First-principles data

At the r2SCAN+D4 level, In3Al2P5 [Cm] shows a volume of 23 Å³ per atom. According to r²SCAN, ordered CaSe0.8Te0.2 [I4/m] has a volume of 27 Å³ per atom.